Calculated properties

- Mo3VSe3Te5 (P3m1): DFT-LDA near-Fermi-level density of states (DOS, window half-width ≈ 0.4 eV) 0.202 states/eV per atom, spin polarisation near the Fermi level -19.12 %, maximum local spin moment 1.109 Bohr magnetons
- CoPdSi4(11-20) slab (R-3m), film 3.9 angstroms in thickness: GGA-PBEsol near-Fermi-level density of states (DOS, window half-width ≈ 0.2 eV) 0.428 states/eV per atom
- CaIr2B2, (010) surface slab, ca. 9 Å thick, outermost calcium exchanged for gadolinium: HSE06 hybrid DFT WF 4.7 eV
- Pt4S3Se5 (Pm), isolated sheet, layer count 1: r2SCAN+D3(BJ) (remark: doubtful) conduction band minimum below the vacuum level 4.4 eV
- Ti3VC3 (Cmcm), Ta substituting for Ti (site 2 of 2), 1 in 12: BEEF-vdW near-Fermi-level density of states (DOS, window half-width ≈ 0.4 eV) 0.449 states/eV per atom
- HfNbS2Te2 (P2/m), isolated sheet, layer count 1: GGA-PBEsol WF 4.8 eV
- Ba8AgAs5 (I-4): GGA-PBEsol elastic constant C13 13.72 GPa, elastic constant C33 65.62 GPa, elastic constant C44 15.08 GPa, Poisson's ratio (Voigt–Reuss–Hill average) 0.253
- Sb2STe2 (R3m), Bi-for-Te substitution (6-fold site), +1.2% equibiaxial strain parallel to (0001), Bi doping level 7.14%: DFT-LDA theoretical gap between the highest occupied and lowest unoccupied levels 0.000 eV
- CaCo3V4O12 (Im-3), Cl substituting for O, 1 in 24: HSE06 hybrid DFT (remark: doubtful: the cell isn't fully relaxed) near-Fermi-level density of states (DOS, window half-width ≈ 0.4 eV) 0.063 states/eV per atom, spin polarisation near the Fermi level 99.98 %, net spin magnetisation per cell 19 Bohr magnetons, maximum local spin moment 2.694 Bohr magnetons
- RhNi3Si2 (Pmc21): optPBE-vdW near-Fermi-level density of states (DOS, window half-width ≈ 0.4 eV) 0.321 states/eV per atom
- ScHfRhZn(110) slab (P4mm), film 4.6 angstroms in thickness: HSE06 hybrid DFT (remark: doubtful: it includes the strain energy of another functional's geometry) surface formation energy 1.6 J/m^2
- PdPtCu2 (P4/mmm): DFT-LDA (remark: doubtful: it includes the strain energy of another functional's geometry) E_mix (ref. PdCu and PtCu, both Pm-3m) -11.57 meV/atom
- In3Al4P2As5 (Cm), neutral Al vacancy (site 1 of 4), 42-atom cell, from the pure elements: r2SCAN+D4 (remark: doubtful: it includes the strain energy of another functional's geometry) formation energy E_f 4.8 eV
- Mg2Cd2TeS3 (Cm): r2SCAN meta-GGA G_VRH 17.35 GPa, aggregate Young's modulus Y (VRH) 46.97 GPa, E_mix (ref. MgCdTe2 and MgCdS2, both Cm) 51.13 meV/atom, Poisson's ratio (Voigt–Reuss–Hill average) 0.353, longitudinal sound velocity v_l (polycrystalline) 4.422 km s⁻¹, transverse acoustic velocity v_T in polycrystalline form 2.106 km s⁻¹
- PdSnSe3 (C2/m), neutral vacant Pd site, cell size N_atoms = 30: HSE06 hybrid DFT theoretical gap between the highest occupied and lowest unoccupied levels 0.624 eV, net spin magnetisation per cell 2 Bohr magnetons, maximum local spin moment 0.290 Bohr magnetons
- ferroelectric lithium niobate, Te-for-Li substitution, sublattice concentration 1/8: r2SCAN meta-GGA unit-cell parameter a 5.255 angstrom, cell parameter along the c axis 13.92 angstrom, average distance from the dopant site to its 6 nearest neighbors 2.152 angstrom, change in cell volume per atom 4.854 %
- In3Se4 (R-3m), Sr-for-In substitution (3-fold site), sublattice concentration 1/12: PBEsol+D3(BJ) (remark: doubtful: it includes the strain energy of another functional's geometry) substitution energy E_sub -2.1 eV
- NaLi2CrO4 (I-42m): M06-SX (remark: doubtful) theoretical widest gap in the density of states around E_F 2.821 eV
- RuPt2Ni2Al5 (P4mm): HSE06 hybrid DFT near-Fermi-level density of states (DOS, window half-width ≈ 0.4 eV) 0.273 states/eV per atom
- BaPt2Al2 (P4/nmm), (100) surface, 8.9 Å film: HSE03+SOC (remark: doubtful: it includes the strain energy of another functional's geometry) surface formation energy 0.8 J/m^2
- Ti4N4SO (Cm): r2SCAN meta-GGA theoretical density 2.933 g/cm³, mean nearest-neighbor separation 1.912 angstrom, unit-cell parameter a 5.911 angstrom, b-axis length 10.61 angstrom, cell parameter along the c axis 5.337 angstrom, β angle of the conventional unit cell 90.92 deg
- UWC2(100) slab (Pnma), film 11.2 angstroms in thickness: GGA-PBEsol WF 3.9 eV
- Ga4Al2P5As (P3m1), neutral vacant Ga site (site 2 of 4), 36-atom supercell, elemental reference states: GGA-PBEsol (remark: doubtful) formation energy E_f 4.3 eV
- RuIrCuAl (P4mm), Ag-for-Cu substitution, sublattice concentration 1/8: GGA-PBEsol near-Fermi-level density of states (DOS, window half-width ≈ 0.4 eV) 0.714 states/eV per atom
- AuAsO3 (C2/m), neutral Au-on-As antisite, 30-atom cell: r2SCAN meta-GGA mean radial shift ⟨Δr⟩ of the defect's first neighbours (negative if inward) 0.164 angstrom, maximum change in position of a host atom 0.195 angstrom
- cubic La2O3 (Ia-3), Ta substituting for La (site 1 of 2), 1 in 16: DD-r2SCANH theoretical widest gap in the density of states around E_F 4.351 eV, theoretical gap between the highest occupied and lowest unoccupied levels 0.000 eV, net spin magnetisation per cell 2 Bohr magnetons, maximum local spin moment 0.043 Bohr magnetons; vs expt.: La2O3 (C-form, Ia-3): optical gap 5.6 eV (film, onset of strong absorption, UV absorption edge)
- ZnAl4As4Se(11-20) slab (R3m), film 8.0 angstroms in thickness: HSE06 hybrid DFT ionization potential 5.9 eV
- Mg2ZrTi(110) slab (P4mm), film 4.2 angstroms in thickness: PBEsol+DMFT largest paramagnetic-state d-shell local moment at long times 0.444 Bohr magnetons, maximum short-time (τ = 0) d-shell moment 1.768 Bohr magnetons, quasiparticle mass renormalization 1.186
- CoAu2AgIn(11-20) slab (P3m1), film 8.7 angstroms in thickness: HSE06 hybrid DFT near-Fermi-level density of states (DOS, window half-width ≈ 0.2 eV) 0.281 states/eV per atom, spin polarisation near the Fermi level 4.65 %, maximum local spin moment 2.028 Bohr magnetons
- TaMo2N3 (P-31m): PET-MAD-S 1.6 (machine-learned potential) K_0 285 GPa
- Rh2Ge, (100) surface slab, ~11 Å thick: r2SCAN meta-GGA WF 4.6 eV
- NbVO5 (Pnma), Ru-for-vanadium substitution, sublattice concentration 1/4: r2SCAN meta-GGA unit-cell parameter a 11.94 angstrom, b-axis length 5.566 angstrom, cell parameter along the c axis 7.019 angstrom, average distance from the dopant site to its 4 nearest neighbors 1.783 angstrom, change in cell volume per atom 1.022 %